We ran HSE06 on Nb2SbO7F in Cmmm and found that its longest F bond length in the first coordination shell is 2.099 Å.

We ran LDA on CsK2InBr4 in I4/mmm (at 1 GPa) and found that its electron band mass is 0.47 m_e.